First-principles data

Within ωB97M-V/SMD//B3LYP-D4, aqueous-phase Si–Cl bond breaking induced by the HF2⁻ ion in Si(SiH3)3–Cl (model cluster for halogen-etched silicon) (reactants plus 3 explicit H2O, etchant conc. 1 M, direct non-adduct route) (remark: this method missed its lab check) is found to have a Gibbs free energy of the reactant complex relative to the separated reactants at 25 °C of 17.6 kJ/mol and a G_rel of the product complex (25 °C, reference: infinitely separated reactants) of -27.4 kJ/mol.
Within ωB97M-V/C-PCM//B3LYP-D4, the aqueous OH⁻ etch step on SiN_x (cage cluster Si4(NH)6, Si-N bond broken at corner SiF-NH, other corners H-passivated) (with 3 extra explicit water molecules and 1 M etchant, via an associative route) (remark: this method missed its lab check) is found to have a Gibbs free energy of the reactant complex relative to the separated reactants at 25 °C of 34.3 kJ/mol, a ΔG‡(TS1) vs. separated reactants (Si–O formation, 25 °C) of 51.3 kJ/mol, a G(first intermediate, adduct) − G(separated reactants) at 25 °C of -9.8 kJ/mol, a relative free energy of the second transition structure (H transfer) at 25 °C, with the sum of the isolated reactants set to zero of 3.5 kJ/mol, a ΔG(separated reactants → adduct Int2) at 25 °C of -5.8 kJ/mol and a TS3 free energy vs. free reactants (Si-N bond rupture, 25 °C) of -1.8 kJ/mol.
the oxidative attack of H2O2 on the In–N bond of the InCl2(H2O)–NH2 cluster model of InN in water (reactants plus 3 explicit H2O, etchant conc. 1 M, multistep oxidative route) was studied in PBE0-D3(BJ)/SMD//B3LYP-D4 (remark: this method missed its lab check; includes the metal's uptake of water; the metal may hold too few waters), where its Gibbs free energy of the reactant complex relative to the separated reactants at 25 °C equals 5.0 kJ/mol, its ΔG(INT) relative to isolated reactants (bond unbroken, new metal-bound group other than H₂O, T = 25 °C) equals -1.0 kJ/mol, its Gibbs energy of the second transition state relative to the separated reactants (In-O forms, N-O forms, In-N breaks and O-O breaks, 25 °C) equals 132.8 kJ/mol and its G_rel of the product complex (25 °C, reference: infinitely separated reactants) equals -80.1 kJ/mol.
the aqueous cleavage of the Si-O bond of Si(OSiH3)(OH)2-OSiH3 (a cluster model of SiO2) by HF (2 further explicit waters, etchant at 1 mol/L, associative path) was studied in ωB97M-V/SMD//B3LYP-D4 (remark: this method missed its lab check), where its Gibbs free energy of the reactant complex relative to the separated reactants at 25 °C equals 24.6 kJ/mol, its ΔG(separated reactants → TS1) for Si-F formation with 2 H transfers at 25 °C equals 65.0 kJ/mol, its G(first intermediate, adduct) − G(separated reactants) at 25 °C equals 49.3 kJ/mol, its ΔG(separated reactants → adduct Int2) at 25 °C equals 41.6 kJ/mol, its TS3 free energy vs. free reactants (Si-O bond rupture, 25 °C) equals 43.3 kJ/mol and its G_rel of the product complex (25 °C, reference: infinitely separated reactants) equals 14.5 kJ/mol.
Within ωB97M-V/C-PCM//B3LYP-D4, Ti-O scission by HO2⁻(aq) (no O-O scission in the anion, TiO2 modeled as the cluster Ti(OH)3-OTi(OH)3) (explicit solvation by 3 further H2O, 1 mol dm⁻³ etchant, mechanism in which the metal first coordinates the new ligand) (remark: this method missed its lab check; includes the metal's uptake of water; the metal may hold too few waters; forms with a further bridge, which can be much lower, were left out) is found to have a Gibbs free energy of the reactant complex relative to the separated reactants at 25 °C of -56.7 kJ/mol, a ΔG‡(TS1) vs. separated reactants (Ti–O formation, 25 °C) of -33.6 kJ/mol, a Gibbs free energy of the first intermediate (bond intact, new non-water ligand on the metal) relative to the separated reactants at 25 °C of -40.7 kJ/mol, a relative free energy of the second transition structure (H transfer) at 25 °C, with the sum of the isolated reactants set to zero of -39.9 kJ/mol, a G(INT2) − G(separated reactants) at 25 °C (bond intact, new non-aqua ligand on the metal) of -60.6 kJ/mol and a TS3 free energy relative to infinitely separated reactants (Ti–O bond-forming step with 2 H transfers, T = 25 °C) of -56.1 kJ/mol.
the aqueous cleavage of the Si-Cl bond of SiCl(OH)2-Cl by water (helped by HF) (3 further explicit waters, etchant at 1 mol/L, associative path) was studied in DLPNO-CCSD(T)/CBS//B3LYP-D4 plus ωB97M-V/SMD solvation (remark: this method missed its lab check), where its Gibbs free energy of the reactant complex relative to the separated reactants at 25 °C equals 17.0 kJ/mol, its ΔG‡(TS1) vs. separated reactants (Si–O formation, 25 °C) equals 50.0 kJ/mol, its Gibbs free energy of the intermediate (adduct) relative to the separated reactants at 25 °C equals 33.5 kJ/mol, its relative Gibbs energy of TS2 at 25 °C (Si-Cl cleavage and 3 H transfers, separated reactants set to zero) equals 45.4 kJ/mol and its G_rel of the product complex (25 °C, reference: infinitely separated reactants) equals -8.1 kJ/mol.
the aqueous cleavage of the Si-O bond of Si(OH)3-OSO2OH (a cluster model of SiO2 in sulfuric acid) by water (3 additional explicit water molecules, pure water, associative mechanism) was studied in LC-ωPBE-D3(BJ)/SMD//B3LYP-D4 (remark: this method missed its lab check), where its Gibbs free energy of the reactant complex relative to the separated reactants at 25 °C equals -37.6 kJ/mol, its ΔG‡(TS1) vs. separated reactants (Si–O formation, 25 °C) equals -16.7 kJ/mol, its Gibbs free energy of the intermediate (adduct) relative to the separated reactants at 25 °C equals -21.4 kJ/mol, its relative Gibbs energy of TS2 (Si-O cleavage and H transfer, 25 °C, separated reactants = 0) equals -1.9 kJ/mol and its G_rel of the product complex (25 °C, reference: infinitely separated reactants) equals -46.0 kJ/mol.
the aqueous cleavage of the Si-C bond of Si(OH)F2-CH3 (a cluster model of a low-k organosilicate) by F⁻ (3 further explicit waters, etchant at 1 mol/L, associative path) was studied in r2SCAN-D4/SMD//B3LYP-D4 (remark: this method missed its lab check), where its Gibbs free energy of the reactant complex relative to the separated reactants at 25 °C equals 13.4 kJ/mol, its ΔG‡(TS1) vs. separated reactants (Si–F formation, 25 °C) equals 21.6 kJ/mol, its Gibbs free energy of the intermediate (adduct) relative to the separated reactants at 25 °C equals 12.0 kJ/mol, its Gibbs energy of the second transition state relative to the separated reactants (Si-O forms, Si-C breaks and H transfer, 25 °C) equals 135.7 kJ/mol and its G_rel of the product complex (25 °C, reference: infinitely separated reactants) equals -93.3 kJ/mol.